Simulation summary

rev-vdW-DF2 predicts that a 2D form of plumbous bromide (PbBr$_2$) (Pnma) (1-layer) (remark: doubtful) has a hole conductivity effective mass (directional harmonic mean) of 2.127 m₀.

HSE06@PBE predicts that the (100) surface of orthorhombic ZnGeN2 (Pna21) (13.8 Å film) has an electron affinity (EA) of 4.28 eV.

DFT (LDA) predicts that a S-on-C substitution (SC) (site 2 of 2) in Si$_4$CGe$_3$ (Pm) (site fraction 1/4) has a calculated electronic gap between occupied and empty levels of 0.000 eV.

DFT-PBEsol gives the (11-20) surface of CoAgCu2 (P-6m2) (6.5 Å film) a magnetic moment per atom of 0.42 μB/atom.

DFT (LDA) predicts that a sheet of In2Ga2Se3Te (Pm) (2 layers) (remark: doubtful) has an E$_{vac}$ − E$_{VBM}$ of 5.42 eV.

DFT (LDA) predicts that HfTiS$_2$Se$_2$ (P-3m1) (remark: doubtful) has a DOS within ~0.4 eV of E$_F$ of 0.252 states/eV per atom.

r²SCAN+D3(BJ) gives an Al-on-Ge substitution (AlGe) in 3C-germanium carbide (site fraction 1/16) a calculated largest gap near E$_F$ of 1.930 eV and a calculated electronic gap between occupied and empty levels of 0.000 eV.

DFT-PBE gives the hexagonal germanium(IV) oxide(0001) surface (slab thickness = 11.6 Å) a calculated E$_{gap}$ of 3.32 eV. Experimentally, bulk GeO2 (hexagonal, quartz type, P3121) has a band gap of 6.6 eV.

DFT-PBE gives BeGeAs$_2$ (P3m1) (remark: doubtful: it includes the strain energy of another functional's geometry) a ΔH$_f$ of -0.10 eV/atom.

DFT-PBEsol gives the tetragonal tungstia(100) surface (P4/ncc) (slab thickness = 10.5 Å) an E$_{surf}$ of 0.89 J m⁻².

DFT-PBE gives a 2D form of HfPt$_2$S$_6$ (C2/m) (1-layer) an E$_{vac}$ − E$_{VBM}$ of 6.16 eV.

PET-OMAD-S (machine-learned potential) predicts that ordered In0.25Al0.25Ga0.5As0.5Sb0.5 (Pm, no. 6) has a ΔH$_f$ of -0.19 eV/atom.